Computed values

| Crystal | System | Theory | Remark | log10(net TOF / s⁻¹) at 150 °C, without competing reactions | log10(net TOF / s⁻¹) at 250 °C, without competing reactions | log10(net TOF / s⁻¹) at 350 °C, without competing reactions | log10(net TOF / s⁻¹) at 450 °C, without competing reactions |
|---|---|---|---|---|---|---|---|
| a-SiO₂ (4.1 OH/nm²) | reaction O-H* + AlMe2(OiPr) → O-AlMe2* + iPrOH (AlMe2(OiPr) = isopropoxodimethylaluminium), 1.45 nm² surface unit cell, gas-phase pressure of 10 Pa | transition-state theory on r2SCAN+rVV10 | this method missed its lab check on sticking probabilities; an upper limit; no saddle was found; one patch of a glass that a learned potential made; the slab has a lower form | 4.4 | 4.3 | 4.3 | 4.3 |